Formula	Space group	Case	Theory	Remark	Result
single C dopant replacing a host atom 2.2 Å under the Ta(110) surface	-	C displaced from the lattice site after relaxation	r2SCAN+rVV10 on rescaled rev-vdW-DF2 geometries	the same calculation in rev-vdW-DF2 missed its lab check on pure metals; metastable, as a structure with a displaced host atom lies over 1 eV lower	substitution energy (C taken from gaseous CH4 minus 2 H2, Ta returned to solid Ta) 2.89 eV; segregation energy (from the like site 4.6 Å deep, negative if this site is favored) -0.23 eV
elementary step MoOCl$_4$* + B* → MoOCl$_3$* + BCl* on Mo(110)	-	-	rev-vdW-DF2	this method puts whole depositions too far uphill	reaction energy (each species adsorbed separately) -0.35 eV
amorphous In-Ga-Zn-O (In:Ga:Zn = 4:2:3)	-	In atom (bonded to 4 O at 2.04 to 2.10 Å), defect-free quenched configuration #6	r2SCAN with semicore states	such values missed their lab check, which had only other elements; a learned potential made the glass	quadrupole coupling C_Q of ¹¹⁵In 178 MHz
TiB2	P6/mmm	Ag on Ti's site	DFT-r2SCAN	not checked against measurements; may not be converged with the cell's size	solution energy (against bulk Ag and bulk Ti) 6.97 eV
gas-phase reactant complex for MoO$_2$Br$_2$ + B(OH)(OSiH$_3$)$_2$ → MoO(OB(OSiH$_3$)$_2$)(OH)Br$_2$	-	singlet; second reactant: a molecular model of boron's hydroxyl; surface modeled: silica	ωB97X-D3(BJ)	-	entropy at 298 K and 1 bar relative to the separated reactants -175.0 J/(mol K); total Hirshfeld charge on the first reactant's atoms -0.02 e
bare Cu(111) versus methylated amorphous SiO2 (a model of SiOCH), with 2.8 Si-CH3 and 1.4 OH per nm²	-	initial uptake of TaCl5 after the inhibitor (dimethylamino)trimethylsilane (100 Pa; a full layer wherever it stays), precursor at 10 Pa	transition-state theory on r2SCAN+rVV10 (no better than guessing on published processes)	this method missed its lab check on sticking probabilities; first steps on ideal surfaces, not a film's selectivity; one patch of a glass that a learned potential made; the slab may have a lower form; this approach missed its lab check on selectivity	log10 of the uptake rate on Cu(111) over that on SiOCH (250 °C) 16.5
chlorinated monoclinic HfO2(-111), with 2.3 terminal Cl and 6.9 bridging Cl per nm²	-	recoil ejection of Cl from the surface, kick along the outward normal to the Cl atom, which has 1 Cl-Hf bond to the surface and is outermost, 1.31 nm² cell at 0 K	r2SCAN molecular dynamics	not checked against measurements; the fragment may still share charge with the slab where its flight was stopped	outward kinetic energy left to the Cl once it has escaped (estimated after a recoil of 5.187 eV) 0.01 eV
cubic Sc2O3	Ia-3	Ti on Sc's site, on the 8a site with 6 O neighbours at a mean 2.12 Å, in the growth that favours it most, with chemical potentials relative to the elements of -1.58 eV for Ti and -3.3 eV for Sc	r2SCAN with HSE06 band edges	not checked against measurements	formation energy with Fermi level at valence band top (charge +1) -3.78 eV; formation energy with Fermi level at valence band top (charge 0) 0.17 eV; formation energy with Fermi level at valence band top (charge -1) 5.38 eV; formation energy with Fermi level in mid gap -0.93 eV
one Y atom on free-standing monolayer h-BN with a four-atom hole (one B and its three neighbours)	-	where it lands	r2SCAN+rVV10	this method missed its lab check	distance from the sheet's mid-plane 0.75 Å
gas-phase reaction Co(triaz)3 → Co(triaz)2 + triaz	-	triaz: 1,3-diisopropyltriazenido	PBE0-D3(BJ)	-	shortest Co-N distance to the leaving ligand in the reactant 1.908 Å; longest Co-N distance to the leaving ligand in the reactant 1.938 Å; total Wiberg-Mayer bond order to the leaving ligand 0.90; Bader charge on the leaving ligand in the reactant -0.45 e; electronic dissociation energy to unrelaxed fragments 324 kJ/mol
amorphous oxide of Ga and Zn in the atomic ratio 1:2	-	Zn atom (with a share of the trapped electrons; neighbours O at 2.00, 2.01 and 2.04 Å; nearest metal Ga at 2.36 Å; 4.55 Å from the defect) at interstitial H (charge -1; as a hydroxyl; nearest metals Ga at 2.3 Å, Ga at 2.5 Å, Ga at 2.6 Å, Zn at 3.1 Å and Zn at 3.1 Å)	DFT-r2SCAN	such values missed their lab check; a learned potential made the glass; metals trap two of the electrons, and in HSE06 such forms are almost never as stable as charge +1	quadrupole coupling C_Q of ⁶⁷Zn -24.0 MHz; field-gradient asymmetry η 0.52
Hf$_{0.5}$Zr$_{0.5}$O$_2$ (polar orthorhombic Pca2₁) doped with La on 6.25% of the cation sublattice and charge-balanced by vacancies on 1.56% of O sites	-	(111) film, ε$_{xx}$ = ε$_{yy}$ = -2%, single SQS cell (Hf$_{15}$Zr$_{15}$La$_2$O$_{63}$)	HSE06 on r2SCAN+rVV10 geometries	not checked against measurements	computed band gap (counting any defect levels) 5.1 eV